[r2SCAN] tetragonal TaTiN2 (I41/amd), single additional Si atom, an ordered alloy, having taken the site of one N, which it pushed off: partial charge on silicon from Bader analysis = -0.19 e, local magnetic moment on Si = 0 μ_B, relaxation volume = 24.3 Å^3, nearest Si–N separation = 1.69 Å
[r2SCAN on r2SCAN+rVV10 geometries] dimerized (100) surface of Si0.5Ge0.5 with (2×1) periodicity and one hydrogen atom adsorbed on each dimer atom, surface Si atom (bonded to 3 Ge, and to Ti of the adsorbate; level with the adsorbate-free surface's top heavy atom) beside the adsorbed product of the step Si-H* + TiCl4 → Si-TiCl3* + HCl, coverage 0.82 per nm² (remark: one random arrangement of the alloy; the product may have lower forms): ground-state partial charge on Si from Bader analysis = 0.03 e, Bader atomic charge q(Si) in the core-hole final state, hole charge counted = -0.72 e